Computed values

crystal  space group  theory  energy at which direct absorption first reaches 1 per micrometre [eV]  theoretical optical absorption onset relative to E_g [eV]  energy at which direct absorption first reaches 10 per micrometre [eV]  α at 589 nm (direct transitions only) [per μm]  limiting efficiency of a 0.5-micrometre-thick solar cell based on the direct absorption spectrum [%]
NaCaVCl₆  P3̄1c, trigonal  r2SCAN+U+rVV10 shifted to the HSE06 gap  3.09  0.11  4.00  0.00  1.8
CaCrP₂O₇  P1̄, triclinic  r2SCAN+U shifted to the HSE06 gap  4.32  0.20  7.25  0.00  0.0
C₁₀H₁₄N₈NiO₂  C2/m, monoclinic  r2SCAN+rVV10 shifted to the HSE06 gap  5.39  0.52  6.01  0.00  0.0
MnNp₂Cl₈  C2/m, monoclinic  r2SCAN+U+rVV10 shifted to the HSE06 gap  3.36  0.00  4.06  0.00  1.9